Relaxed structures from a DFT study of Ag at the coincidence interface of Rh(111) with β-Si3N4(0001)

They can include metastable forms and reference structures, such as a clean host or a free molecule. Learned potentials proposed many of the starting structures, and made any amorphous part.

A periodic cell (AgN96Rh124Si72), relaxed in r2SCAN with the first 67 atoms held:
293
Lattice="13.4368 0 0 -6.7184 11.6366 0 0 0 22.7301" pbc="T T T"
Rh 10.272 2.327 1.402
Rh 6.217 4.758 1.366
Rh -0.51 6.887 1.366
Rh 3.595 9.337 1.402
Rh -5.709 11.634 1.366
Rh -0.433 11.614 1.402
Rh -0.466 2.345 1.535
Rh 4.921 2.306 1.535
Rh 8.904 4.659 1.485
Rh 2.261 6.991 1.535
Rh -1.768 9.264 1.485
Rh 6.298 9.356 1.485
Rh 11.728 0.051 1.618
Rh 7.529 2.377 1.618
Rh 0.896 9.215 1.618
Rh 3.647 0.031 1.661
Rh 8.957 0.002 1.681
Rh 2.267 2.318 1.717
Rh -1.8 4.586 1.661
Rh 0.871 4.637 1.717
Rh 3.578 4.687 1.717
Rh -3.114 6.835 1.651
Rh 4.869 7.025 1.661
Rh 7.474 7.039 1.651
Rh -4.362 9.404 1.651
N 11.208 1.064 20.898
N 2.041 1.397 20.892
N 6.912 1.42 20.898
N 4.489 4.951 20.892
N 0.186 5.294 20.892
N 8.804 5.269 20.897
N -2.246 8.872 20.897
N 6.876 9.138 20.897
N 2.033 9.158 20.898
Si 5.164 1.6 20.961
Si -1.199 2.488 20.961
Si 9.484 3.67 20.998
Si -1.53 5.523 21.014
Si 5.545 6.323 21.014
Si 2.751 7.554 20.961
Si 5.152 9.348 20.998
Si -1.201 10.26 20.998
Si -4.018 11.432 21.014
N -2.229 3.908 21.07
N 4.496 7.736 21.07
N -2.269 11.634 21.07
N 2.239 3.881 22.198
N 8.957 0.002 22.286
Si 10.708 0.246 22.33
Si 7.87 1.396 22.33
Si 1.521 2.25 22.301
N -0.155 2.424 22.279
N 4.697 2.535 22.279
Si 4.01 4.075 22.301
Si 1.185 5.318 22.301
N 2.175 6.682 22.279
N -4.48 7.76 22.282
Si 1.574 10 22.33
N 9.006 2.753 22.417
Si 8.342 6.039 22.371
N 6.59 6.101 22.415
N -1.86 6.539 22.415
Si -2.683 8.087 22.371
Si 7.775 9.152 22.371
N 4.597 10.22 22.417
N -0.169 10.305 22.417
N -4.733 10.638 22.415
Rh 6.285 1.532 3.69
Rh 11.617 1.55 3.689
Rh 8.926 6.184 3.748
Rh -3.104 8.518 3.747
Rh 2.249 8.557 3.69
Rh 7.609 8.57 3.747
Rh 0.882 1.53 3.758
Rh 3.627 1.554 3.823
Rh 8.953 1.563 3.797
Rh -0.472 3.837 3.826
Rh 4.949 3.878 3.761
Rh 7.603 3.887 3.806
Rh 10.296 3.858 3.802
Rh -1.782 6.192 3.793
Rh 0.88 6.226 3.759
Rh 3.558 6.243 3.822
Rh 6.252 6.201 3.791
Rh -0.454 8.519 3.804
Rh 4.911 8.55 3.79
Rh -4.474 10.879 3.788
Rh -1.774 10.868 3.803
Rh 0.882 10.853 3.793
Rh 3.591 10.858 3.798
Rh 6.281 10.863 3.807
Rh 2.237 3.88 3.877
Rh 2.223 0.789 5.949
Rh 8.955 7.756 5.879
Rh 4.951 0.787 5.985
Rh 7.62 0.787 5.955
Rh 10.306 0.764 5.955
Rh 12.973 0.783 5.976
Rh 0.873 3.101 6.01
Rh 3.591 3.081 6.01
Rh 6.275 3.086 5.98
Rh 8.964 3.112 5.99
Rh 11.639 3.074 5.989
Rh -0.434 5.437 5.953
Rh 2.253 5.444 6.011
Rh 4.924 5.407 5.951
Rh 7.603 5.425 5.962
Rh 10.292 5.43 5.963
Rh -1.787 7.749 5.967
Rh 0.899 7.766 5.975
Rh 3.561 7.771 5.974
Rh 6.273 7.762 5.955
Rh -5.817 10.095 5.962
Rh -3.136 10.079 5.962
Rh -0.468 10.088 5.982
Rh 2.222 10.081 5.951
Rh 4.941 10.08 5.972
Rh 0.872 0.005 8.129
Rh 3.55 0.027 8.093
Rh 6.271 4.623 8.132
Rh -1.756 4.663 8.098
Rh 4.915 6.941 8.091
Rh -3.181 7.001 8.127
Rh -0.425 7.004 8.15
Rh 7.649 7.001 8.123
Rh -4.484 9.262 8.129
Rh 3.577 9.301 8.106
Rh 2.236 11.625 8.145
Rh 6.269 0.04 8.156
Rh 2.226 2.323 8.166
Rh 10.329 2.3 8.157
Rh 7.65 2.365 8.187
Rh 3.592 4.643 8.169
Rh 0.894 4.66 8.159
Rh 8.99 4.666 8.178
Rh 2.233 6.949 8.217
Rh -1.828 9.329 8.177
Rh 0.829 9.337 8.155
Rh 6.27 9.268 8.171
Rh 4.942 11.579 8.19
Rh -0.433 2.314 8.262
Rh 4.917 2.342 8.27
Rh 6.333 6.193 10.176
Rh -1.84 6.253 10.182
Rh -4.519 10.805 10.179
Rh 8.998 1.546 10.329
Rh 10.461 3.835 10.295
Rh 2.228 3.875 10.297
Rh 4.843 8.392 10.271
Ag 2.065 8.564 10.344
Rh 3.578 10.825 10.319
Rh 0.822 10.935 10.344
Rh -1.858 11.025 10.292
Rh 11.639 1.396 10.368
Rh 6.389 1.627 10.367
Rh 6.264 10.774 10.443
Rh 0.933 1.458 10.512
Rh 3.542 1.704 10.516
Rh -0.32 3.779 10.495
Rh 4.988 3.933 10.524
Rh 7.683 3.91 10.454
Rh 0.771 6.132 10.471
Rh 3.467 6.089 10.539
Rh 8.979 6.196 10.455
Rh 7.599 8.497 10.47
Rh -3.191 8.558 10.47
Rh -0.616 8.554 10.48
N 2.083 1.364 12.279
Si 9.312 3.694 12.331
N 4.496 4.999 12.279
N 0.149 5.276 12.29
N 8.642 5.28 12.289
Si -1.57 5.551 12.315
Si 5.616 6.343 12.312
N -2.14 8.716 12.272
N 6.978 9.273 12.286
Si 5.265 9.488 12.319
Si -1.11 10.113 12.331
Si -4.017 11.367 12.313
N 11.233 1.21 12.393
N 6.774 1.351 12.393
Si 5.083 1.559 12.371
Si -1.192 2.575 12.374
N 11.081 3.946 12.382
Si 2.86 7.506 12.413
N 4.62 7.824 12.373
N -2.236 11.498 12.384
N 2.208 9.071 12.454
N 8.963 0.002 13.634
N 2.243 3.879 13.588
Si 10.703 0.241 13.681
Si 7.882 1.384 13.682
Si 1.562 2.278 13.677
Si 3.968 4.091 13.68
Si 1.198 5.271 13.683
Si 8.244 6.171 13.712
N -4.465 7.761 13.658
Si -2.724 7.926 13.705
Si 7.95 9.179 13.711
Si 1.595 10.005 13.708
N -0.17 2.506 13.772
N 4.638 2.476 13.772
N 8.876 2.832 13.755
N -2.029 6.347 13.782
N 6.524 6.345 13.784
N 2.272 6.649 13.794
N -0.159 10.152 13.766
N 4.747 10.296 13.752
N -4.474 10.578 13.783
N 4.494 0.001 15.156
N 11.202 1.044 15.171
N 2.012 1.418 15.151
N 6.937 1.421 15.172
Si 5.196 1.614 15.188
Si -1.196 2.454 15.188
Si 9.437 3.687 15.177
N 11.194 3.869 15.155
N 4.492 4.91 15.151
N 0.227 5.31 15.155
N 8.731 5.3 15.163
Si -1.525 5.477 15.195
Si 5.513 6.345 15.193
Si 2.729 7.573 15.205
N 4.479 7.771 15.156
N -2.224 8.787 15.159
N 2.025 9.175 15.202
N 6.95 9.188 15.161
Si 5.201 9.384 15.175
Si -1.185 10.208 15.181
Si -3.974 11.454 15.194
N 8.96 0.003 16.602
Si 10.706 0.194 16.601
Si 7.92 1.419 16.602
Si 1.533 2.269 16.595
N -0.217 2.444 16.623
N 4.715 2.468 16.623
N 8.942 2.853 16.626
N 2.243 3.88 16.58
Si 3.992 4.072 16.595
Si 1.202 5.298 16.599
Si 8.251 6.15 16.607
N -2.002 6.343 16.633
N 6.497 6.325 16.634
N 2.23 6.725 16.634
N -4.475 7.759 16.603
Si -2.727 7.949 16.604
Si 7.923 9.178 16.607
Si 1.533 10.032 16.618
N -0.22 10.201 16.633
N 4.722 10.229 16.624
N -4.487 10.61 16.634
N 11.214 1.028 18.047
N 2.002 1.41 18.041
N 6.942 1.442 18.048
N 4.5 4.91 18.041
N 0.22 5.321 18.043
N -2.223 8.79 18.049
N 6.939 9.197 18.049
N 4.477 0.001 18.089
Si 5.189 1.61 18.064
Si -1.2 2.462 18.063
Si 9.452 3.689 18.074
N -2.239 3.883 18.087
N 8.724 5.291 18.05
Si -1.532 5.494 18.086
Si 5.525 6.341 18.086
Si 2.733 7.57 18.071
N 4.483 7.759 18.088
N 2.002 9.173 18.059
Si 5.188 9.369 18.073
Si -1.201 10.222 18.077
Si -3.99 11.443 18.087
N 8.958 0.003 19.512
Si 10.707 0.184 19.481
Si 7.925 1.426 19.482
Si 1.524 2.269 19.476
N -0.225 2.453 19.495
N 4.708 2.46 19.495
N 8.962 2.845 19.524
N 2.24 3.88 19.49
Si 3.993 4.067 19.476
Si 1.202 5.304 19.478
Si 8.258 6.146 19.493
N 6.509 6.319 19.534
N -2.007 6.359 19.533
N 2.236 6.727 19.498
N -4.479 7.76 19.514
Si -2.732 7.96 19.492
Si 7.91 9.172 19.493
Si 1.522 10.035 19.487
N -0.225 10.222 19.526
N 4.7 10.213 19.523
N -4.502 10.6 19.533

A slab (AgN96Rh124Si72), relaxed in r2SCAN with the first 67 atoms held:
293
Lattice="13.4368 0 0 -6.7184 11.6366 0 0 0 34" pbc="T T F"
N 11.208 1.063 15.329
N 2.041 1.396 15.323
N 6.912 1.42 15.329
N 4.489 4.951 15.323
N 0.187 5.293 15.323
N 8.804 5.268 15.328
N -2.246 8.872 15.328
N 6.876 9.137 15.328
N 2.033 9.157 15.329
Si 5.164 1.599 15.392
Si -1.199 2.487 15.392
Si 9.484 3.669 15.429
Si -1.53 5.523 15.445
Si 5.546 6.323 15.445
Si 2.751 7.554 15.392
Si 5.152 9.348 15.429
Si -1.201 10.26 15.429
Si -4.018 11.432 15.445
N -2.229 3.907 15.501
N 4.496 7.736 15.501
N -2.269 11.634 15.501
N 2.239 3.88 16.629
N 8.957 0.001 16.717
Si 1.521 2.249 16.732
N -0.155 2.424 16.71
N 4.697 2.535 16.71
Si 4.01 4.074 16.732
Si 1.185 5.317 16.732
N 2.175 6.682 16.71
N -4.48 7.759 16.713
Si 10.708 0.245 16.761
Si 7.87 1.396 16.761
N 9.006 2.753 16.848
Si 8.342 6.039 16.802
N 6.59 6.101 16.846
N -1.86 6.539 16.846
Si -2.683 8.087 16.802
Si 7.775 9.151 16.802
Si 1.574 9.999 16.761
N 4.597 10.22 16.848
N -0.169 10.304 16.848
N -4.733 10.638 16.846
Rh 6.217 4.757 18.527
Rh -0.51 6.887 18.527
Rh -5.709 11.633 18.527
Rh 10.272 2.327 18.563
Rh 8.904 4.658 18.646
Rh -1.767 9.263 18.646
Rh 3.595 9.336 18.563
Rh 6.298 9.356 18.646
Rh -0.433 11.614 18.563
Rh -0.466 2.344 18.696
Rh 4.921 2.306 18.696
Rh 2.261 6.99 18.696
Rh 3.647 0.03 18.823
Rh 8.957 0.001 18.842
Rh 11.728 0.05 18.779
Rh 7.529 2.376 18.779
Rh -1.799 4.586 18.823
Rh -3.114 6.835 18.813
Rh 4.869 7.025 18.823
Rh 7.474 7.038 18.813
Rh 0.896 9.214 18.779
Rh -4.362 9.404 18.813
Rh 2.267 2.317 18.878
Rh 0.871 4.637 18.878
Rh 3.578 4.686 18.878
N 4.478 -0.001 6.501
N -2.242 3.881 6.501
N 4.48 7.76 6.501
N 11.188 1.04 6.7
N 2.023 1.425 6.703
N 6.942 1.414 6.7
N 4.473 4.921 6.702
N 0.22 5.294 6.702
N 8.74 5.308 6.707
N -2.248 8.797 6.707
N 2.022 9.186 6.7
N 6.943 9.172 6.707
Si 5.36 1.446 6.943
Si 12.006 2.394 6.943
Si 2.786 7.801 6.943
Si 2.786 0.041 6.951
Si 9.503 3.922 6.95
Si -1.36 5.326 6.951
Si 5.29 6.275 6.951
Si 5.361 9.204 6.95
Si -1.43 10.151 6.95
N 8.957 0.001 8.094
Si 10.697 0.184 8.063
Si 7.928 1.417 8.063
Si 1.528 2.28 8.064
N 2.239 3.88 8.095
Si 3.98 4.064 8.064
Si 1.209 5.296 8.064
Si 8.245 6.16 8.07
N -4.48 7.759 8.101
Si -2.739 7.942 8.07
Si 7.928 9.175 8.07
Si 1.527 10.039 8.063
N 4.666 2.421 8.158
N -0.239 2.508 8.159
N 9.007 2.833 8.166
N -2.053 6.3 8.169
N 6.48 6.388 8.169
N 2.289 6.712 8.158
N 4.667 10.179 8.166
N -0.239 10.265 8.166
N -4.429 10.59 8.169
N 4.478 0.001 9.572
N 11.225 0.995 9.582
N 1.966 1.418 9.584
N 6.963 1.469 9.582
Si 5.214 1.614 9.627
Si -1.211 2.436 9.627
Si 9.432 3.711 9.636
N -2.241 3.88 9.572
N 4.507 4.875 9.584
N 0.243 5.347 9.584
N 8.684 5.298 9.59
Si -1.506 5.494 9.639
Si 5.508 6.316 9.639
Si 2.713 7.59 9.627
N 4.478 7.759 9.572
N -2.212 8.753 9.59
N 1.965 9.177 9.582
N 6.962 9.226 9.59
Si 5.214 9.372 9.636
Si -1.211 10.194 9.636
Si -4.005 11.467 9.639
N 8.957 0.001 11.034
Si 10.702 0.186 11.024
Si 7.925 1.42 11.024
Si 1.527 2.274 11.025
N 2.239 3.88 11.037
Si 3.985 4.067 11.025
Si 1.204 5.299 11.025
Si 8.246 6.154 11.032
N -4.479 7.759 11.044
Si -2.735 7.946 11.032
Si 7.923 9.177 11.032
Si 1.526 10.035 11.024
N -0.227 2.453 11.05
N 4.707 2.458 11.05
N 8.955 2.85 11.063
N -2.011 6.339 11.067
N 6.493 6.332 11.067
N 2.235 6.729 11.05
N -0.228 10.212 11.063
N 4.707 10.216 11.063
N -4.483 10.606 11.067
N 4.475 -0.001 12.518
N 11.213 1.024 12.472
N 1.995 1.408 12.472
N 6.943 1.444 12.472
Si 5.189 1.607 12.495
Si -1.205 2.461 12.495
Si 9.451 3.693 12.512
N -2.24 3.884 12.518
N 4.501 4.905 12.472
N 0.22 5.326 12.472
N 8.72 5.292 12.48
Si -1.53 5.494 12.52
Si 5.521 6.337 12.52
Si 2.732 7.572 12.495
N 4.481 7.757 12.518
N -2.224 8.787 12.48
N 1.997 9.173 12.472
N 6.939 9.198 12.48
Si 5.189 9.364 12.512
Si -1.205 10.22 12.512
Si -3.993 11.446 12.52
N 8.957 0.001 13.941
Si 10.706 0.185 13.911
Si 7.924 1.424 13.911
Si 1.523 2.269 13.908
N -0.227 2.453 13.924
N 4.707 2.458 13.924
N 2.239 3.88 13.927
Si 3.992 4.066 13.908
Si 1.202 5.305 13.908
Si 8.258 6.146 13.924
N 2.235 6.729 13.924
N -4.48 7.759 13.948
Si -2.733 7.96 13.924
Si 7.91 9.171 13.924
Si 1.524 10.032 13.911
N 8.961 2.844 13.956
N 6.508 6.319 13.964
N -2.008 6.358 13.964
N -0.225 10.221 13.956
N 4.698 10.213 13.956
N -4.502 10.6 13.964
Rh 2.249 8.555 20.849
Rh 0.889 1.525 20.921
Rh 6.286 1.525 20.85
Rh 11.614 1.539 20.855
Rh 4.948 3.884 20.92
Rh 10.285 3.852 20.949
Rh 0.877 6.22 20.93
Rh 8.921 6.185 20.913
Rh -3.104 8.507 20.912
Rh 4.915 8.554 20.947
Rh 7.617 8.568 20.912
Rh 3.636 1.536 20.984
Rh 8.95 1.553 20.959
Rh -0.479 3.836 20.977
Rh 2.238 3.871 21.031
Rh 7.598 3.889 20.963
Rh -1.786 6.183 20.961
Rh 3.565 6.248 20.978
Rh 6.25 6.204 20.963
Rh -0.455 8.509 20.964
Rh 0.889 10.848 20.964
Rh -4.468 10.872 20.961
Rh -1.764 10.852 20.952
Rh 3.59 10.854 20.96
Rh 6.293 10.861 20.963
Rh -0.441 0.768 23.131
Rh 2.242 0.771 23.147
Rh 4.942 0.772 23.14
Rh 7.615 0.771 23.136
Rh 10.308 0.769 23.123
Rh 6.267 3.102 23.132
Rh 8.945 3.101 23.143
Rh 11.635 3.084 23.141
Rh -0.452 5.419 23.147
Rh 4.92 5.427 23.147
Rh 7.595 5.433 23.15
Rh 10.288 5.415 23.129
Rh 0.891 7.746 23.132
Rh 3.571 7.768 23.14
Rh 6.268 7.767 23.127
Rh 8.957 7.751 23.09
Rh -3.12 10.072 23.13
Rh 2.231 10.079 23.136
Rh 4.934 10.084 23.143
Rh 0.885 3.098 23.161
Rh 3.585 3.09 23.165
Rh 2.244 5.432 23.164
Rh -1.789 7.735 23.151
Rh -5.807 10.089 23.152
Rh -0.449 10.069 23.154
Rh -0.459 2.317 25.307
Rh 2.239 2.32 25.332
Rh 4.931 2.311 25.306
Rh 7.608 2.306 25.335
Rh 10.294 2.312 25.299
Rh -1.798 4.641 25.317
Rh 0.893 4.646 25.332
Rh 3.577 4.647 25.33
Rh 6.267 4.641 25.318
Rh 8.952 4.646 25.313
Rh -3.144 6.971 25.294
Rh -0.441 6.975 25.319
Rh 2.236 6.985 25.306
Rh 4.923 6.983 25.319
Rh 7.613 6.983 25.293
Rh -4.472 9.297 25.295
Rh -1.785 9.303 25.329
Rh 0.899 9.316 25.345
Rh 3.575 9.312 25.312
Rh 6.269 9.304 25.314
Rh -5.829 11.635 25.315
Rh -3.13 11.628 25.318
Rh -0.435 11.62 25.327
Rh 2.23 11.622 25.327
Rh 4.921 11.635 25.317
Rh 3.581 1.543 27.475
Rh 11.642 1.549 27.467
Rh 0.892 1.55 27.471
Rh 6.245 1.585 27.472
Rh 8.978 1.586 27.467
Rh -0.452 3.87 27.476
Rh 2.232 3.873 27.487
Rh 4.921 3.88 27.471
Rh 7.61 3.881 27.478
Rh 10.301 3.88 27.47
Rh -1.795 6.194 27.456
Rh 0.894 6.204 27.469
Rh 3.585 6.199 27.475
Rh 6.275 6.201 27.455
Rh 8.95 6.204 27.455
Rh -3.148 8.522 27.463
Rh -0.485 8.487 27.477
Rh 2.276 8.494 27.471
Rh 4.933 8.527 27.477
Rh 7.615 8.522 27.456
Rh -1.849 10.85 27.476
Rh -4.496 10.858 27.458
Rh 3.632 10.854 27.469
Rh 6.281 10.859 27.473
Ag 0.893 10.854 27.858

A slab (AgN96Rh125Si72), relaxed in r2SCAN with the first 67 atoms held:
294
Lattice="13.4368 0 0 -6.7184 11.6366 0 0 0 34" pbc="T T F"
N 11.208 1.063 15.329
N 2.041 1.396 15.323
N 6.912 1.42 15.329
N 4.489 4.951 15.323
N 0.187 5.293 15.323
N 8.804 5.268 15.328
N -2.246 8.872 15.328
N 6.876 9.137 15.328
N 2.033 9.157 15.329
Si 5.164 1.599 15.392
Si -1.199 2.487 15.392
Si 9.484 3.669 15.429
Si -1.53 5.523 15.445
Si 5.546 6.323 15.445
Si 2.751 7.554 15.392
Si 5.152 9.348 15.429
Si -1.201 10.26 15.429
Si -4.018 11.432 15.445
N -2.229 3.907 15.501
N 4.496 7.736 15.501
N -2.269 11.634 15.501
N 2.239 3.88 16.629
N 8.957 0.001 16.717
Si 1.521 2.249 16.732
N -0.155 2.424 16.71
N 4.697 2.535 16.71
Si 4.01 4.074 16.732
Si 1.185 5.317 16.732
N 2.175 6.682 16.71
N -4.48 7.759 16.713
Si 10.708 0.245 16.761
Si 7.87 1.396 16.761
N 9.006 2.753 16.848
Si 8.342 6.039 16.802
N 6.59 6.101 16.846
N -1.86 6.539 16.846
Si -2.683 8.087 16.802
Si 7.775 9.151 16.802
Si 1.574 9.999 16.761
N 4.597 10.22 16.848
N -0.169 10.304 16.848
N -4.733 10.638 16.846
Rh 6.217 4.757 18.527
Rh -0.51 6.887 18.527
Rh -5.709 11.633 18.527
Rh 10.272 2.327 18.563
Rh 8.904 4.658 18.646
Rh -1.767 9.263 18.646
Rh 3.595 9.336 18.563
Rh 6.298 9.356 18.646
Rh -0.433 11.614 18.563
Rh -0.466 2.344 18.696
Rh 4.921 2.306 18.696
Rh 2.261 6.99 18.696
Rh 3.647 0.03 18.823
Rh 8.957 0.001 18.842
Rh 11.728 0.05 18.779
Rh 7.529 2.376 18.779
Rh -1.799 4.586 18.823
Rh -3.114 6.835 18.813
Rh 4.869 7.025 18.823
Rh 7.474 7.038 18.813
Rh 0.896 9.214 18.779
Rh -4.362 9.404 18.813
Rh 2.267 2.317 18.878
Rh 0.871 4.637 18.878
Rh 3.578 4.686 18.878
Ag 6.666 3.829 6.265
N 4.494 0.014 6.498
N 11.184 3.899 6.501
N 4.464 7.769 6.495
N 11.176 1.061 6.695
N 2.029 1.425 6.696
N 6.946 1.543 6.716
N 4.594 4.884 6.715
N 8.576 5.195 6.711
N 0.225 5.31 6.691
N -2.224 8.8 6.706
N 2.004 9.2 6.688
N 6.935 9.152 6.695
Si 5.294 1.587 6.791
Si 2.808 0.047 6.948
Si 12.009 2.405 6.947
Si 2.768 7.819 6.942
Si 5.355 9.219 6.945
Si 9.509 3.887 6.975
Si -1.352 5.336 6.952
Si 5.295 6.324 6.983
Si -1.435 10.173 6.959
N 8.954 0.005 8.077
Si 10.696 0.196 8.063
Si 7.93 1.415 8.097
Si 1.537 2.28 8.057
N 2.246 3.894 8.066
Si 3.984 4.052 8.095
Si 1.208 5.303 8.06
Si 8.23 6.161 8.094
N 2.309 6.707 8.144
N 8.96 7.744 8.061
Si -2.732 7.951 8.066
Si 7.929 9.175 8.059
Si 1.519 10.044 8.065
N 4.651 2.424 8.175
N -0.233 2.521 8.151
N 9.037 2.812 8.199
N -2.083 6.287 8.156
N 6.479 6.425 8.196
N 4.665 10.19 8.157
N -0.236 10.298 8.163
N -4.429 10.587 8.154
N 11.228 0.996 9.576
N 1.962 1.421 9.574
N 6.958 1.464 9.583
Si 5.204 1.606 9.616
Si -1.204 2.436 9.629
N -2.234 3.881 9.566
N 4.507 4.888 9.585
N 8.685 5.293 9.585
N 0.244 5.359 9.571
Si -1.506 5.495 9.641
Si 2.714 7.595 9.628
N 4.478 7.77 9.56
N -2.207 8.751 9.58
N 1.96 9.177 9.572
N 6.967 9.227 9.576
Si 5.219 9.382 9.634
Si -1.214 10.202 9.637
Si -4.011 11.466 9.635
N -2.25 11.632 9.563
Si 9.446 3.706 9.663
Si 5.503 6.332 9.666
N 8.958 0.001 11.016
Si 10.703 0.188 11.027
Si 7.921 1.417 11.034
Si 1.529 2.274 11.026
N -0.225 2.455 11.045
N 4.709 2.456 11.043
N 2.24 3.882 11.014
Si 3.987 4.064 11.034
Si 1.205 5.301 11.025
Si 8.25 6.157 11.042
N 2.238 6.73 11.041
N -4.478 7.76 11.02
Si -2.732 7.948 11.033
Si 7.923 9.18 11.032
Si 1.524 10.034 11.026
N 8.954 2.847 11.07
N -2.014 6.339 11.059
N 6.497 6.334 11.072
N -0.228 10.214 11.057
N 4.71 10.218 11.055
N -4.488 10.608 11.059
N 4.474 -0.001 12.504
N 11.214 1.025 12.467
N 1.996 1.409 12.466
N 6.942 1.442 12.471
Si 5.187 1.607 12.496
Si -1.204 2.462 12.498
Si 9.452 3.693 12.524
N -2.24 3.885 12.504
N 4.502 4.904 12.47
N 0.221 5.329 12.464
N 8.722 5.292 12.477
Si -1.529 5.495 12.523
Si 5.52 6.337 12.532
Si 2.732 7.572 12.497
N 4.482 7.757 12.502
N -2.224 8.787 12.473
N 1.997 9.173 12.465
N 6.939 9.197 12.472
Si 5.191 9.365 12.514
Si -1.206 10.22 12.515
Si -3.994 11.446 12.521
N 8.958 0.001 13.925
Si 10.706 0.186 13.916
Si 7.922 1.421 13.918
Si 1.526 2.269 13.913
N -0.226 2.453 13.917
N 4.706 2.458 13.918
N 2.238 3.88 13.908
Si 3.99 4.066 13.916
Si 1.201 5.303 13.913
Si 8.261 6.148 13.932
N 2.235 6.729 13.916
N -4.48 7.76 13.93
Si -2.733 7.963 13.929
Si 7.908 9.171 13.928
Si 1.525 10.031 13.916
N -0.224 10.22 13.948
N 4.698 10.213 13.947
N 8.961 2.842 13.952
N 6.511 6.32 13.96
N -2.008 6.359 13.956
N -4.503 10.6 13.956
Rh 6.285 1.526 20.849
Rh 11.617 1.545 20.849
Rh 2.25 8.556 20.849
Rh 0.89 1.524 20.923
Rh 4.948 3.885 20.922
Rh 0.877 6.218 20.922
Rh 8.922 6.186 20.915
Rh -3.104 8.508 20.914
Rh 4.916 8.554 20.949
Rh 7.617 8.569 20.913
Rh 3.63 1.54 20.98
Rh 8.952 1.555 20.959
Rh -0.479 3.838 20.98
Rh 2.238 3.872 21.031
Rh 7.598 3.89 20.963
Rh 10.286 3.853 20.952
Rh -1.786 6.184 20.963
Rh 3.565 6.248 20.98
Rh 6.25 6.205 20.965
Rh -0.453 8.508 20.964
Rh 0.889 10.849 20.958
Rh -4.467 10.873 20.964
Rh -1.767 10.855 20.953
Rh 3.593 10.857 20.961
Rh 6.292 10.863 20.966
Rh -0.441 0.772 23.133
Rh 2.244 0.773 23.149
Rh 4.942 0.772 23.14
Rh 7.616 0.775 23.13
Rh 10.303 0.767 23.129
Rh 6.266 3.104 23.133
Rh 8.947 3.105 23.143
Rh 11.637 3.082 23.143
Rh -0.449 5.42 23.149
Rh 4.921 5.428 23.149
Rh 10.289 5.416 23.132
Rh 0.89 7.746 23.134
Rh 3.573 7.767 23.14
Rh 6.268 7.768 23.13
Rh 8.957 7.752 23.093
Rh -3.122 10.074 23.132
Rh -0.45 10.067 23.144
Rh 2.234 10.079 23.13
Rh 4.938 10.086 23.145
Rh 0.886 3.099 23.166
Rh 3.585 3.09 23.166
Rh 2.244 5.433 23.165
Rh 7.595 5.434 23.152
Rh -1.791 7.734 23.153
Rh -5.806 10.091 23.155
Rh -0.458 2.318 25.312
Rh 2.241 2.321 25.338
Rh 4.934 2.316 25.312
Rh 7.611 2.317 25.324
Rh 10.294 2.318 25.305
Rh -1.798 4.643 25.324
Rh 0.894 4.646 25.338
Rh 3.58 4.65 25.337
Rh 6.268 4.643 25.323
Rh 8.953 4.648 25.319
Rh -3.144 6.972 25.299
Rh -0.443 6.977 25.324
Rh 2.241 6.987 25.311
Rh 4.925 6.983 25.324
Rh 7.614 6.986 25.298
Rh -4.472 9.298 25.3
Rh -1.789 9.3 25.321
Rh 0.9 9.304 25.324
Rh 3.584 9.31 25.304
Rh 6.272 9.305 25.32
Rh -5.828 11.635 25.324
Rh -3.129 11.627 25.325
Rh -0.444 11.628 25.304
Rh 2.239 11.63 25.313
Rh 4.924 11.635 25.324
Rh 0.894 1.548 27.476
Rh 3.587 1.544 27.479
Rh 6.271 1.544 27.472
Rh 8.955 1.545 27.471
Rh 11.64 1.551 27.471
Rh -0.455 3.873 27.481
Rh 2.239 3.876 27.493
Rh 4.926 3.875 27.475
Rh 7.612 3.878 27.478
Rh 10.298 3.877 27.476
Rh -1.791 6.205 27.461
Rh 0.896 6.205 27.474
Rh 3.584 6.209 27.479
Rh 6.272 6.202 27.461
Rh 8.956 6.206 27.46
Rh -3.139 8.528 27.462
Rh -0.449 8.528 27.479
Rh 2.243 8.533 27.471
Rh 4.927 8.532 27.476
Rh 7.617 8.529 27.463
Rh -4.483 10.858 27.462
Rh -1.791 10.856 27.476
Rh 0.899 10.858 27.472
Rh 3.581 10.862 27.472
Rh 6.271 10.859 27.478
